cubic titanium dihydride, +2.4% [111] uniaxial strain, lateral dimensions fixed | DFT (LDA) | lowest optical phonon frequency at Γ (imaginary shown as negative) 1096 1/cm
LaIr3Si2 (space group P6/mmm) | vdW-DF | lowest optical phonon frequency at Γ (imaginary shown as negative) 59.96 1/cm
MoSSe (space group P6$_3$mc, no. 186), [1$\bar{1}$00] axis strained uniaxially by +1.6% | PBE+D3(BJ) | lowest optical phonon frequency at Γ (imaginary shown as negative) 32.20 1/cm
PdNiCuAg (space group Cm, no. 8) | EAM (force field) | lowest optical phonon frequency at Γ (imaginary shown as negative) 89.99 1/cm
1T-VTe2 (space group P-3m1) | DFT (PBEsol) | lowest optical phonon frequency at Γ (imaginary shown as negative) 107.9 1/cm
Cu$_8$S$_5$Se$_3$ (space group P3m1, no. 156) | PET-OMat-S (machine-learned potential) | lowest optical phonon frequency at Γ (imaginary shown as negative) 19.76 1/cm
Y$_2$NiSiS$_6$ (space group P4/mmm, no. 123) | DFT (PBEsol) | lowest optical phonon frequency at Γ (imaginary shown as negative) -159.8 1/cm
alpha-LiAlO2 (space group R-3m), +0.75% biaxial strain in the (0001) plane | DFT (PBEsol) | lowest optical phonon frequency at Γ (imaginary shown as negative) 250.0 1/cm | mean electronic dielectric constant ε$_∞$ 3.125 | n$_{avg}$ (long-wavelength limit, mean over directions) 1.768 | optical birefringence (extraordinary minus ordinary) -0.057 [lab value: unstrained LiAlO2 (orthorhombic, Pna21): refractive index 1.615 (at 589 nm, greatest principal value)]